Simulation summary

According to r2SCAN+rVV10 shifted to the HSE06 gap, SrTeS₃ (Pna2₁) has a RI at 589 nm (along a) of 3.12, a refractive index at 589 nm for light polarized along b of 3.11 and a refractive index for 589 nm light polarised parallel to the c-axis of 3.01.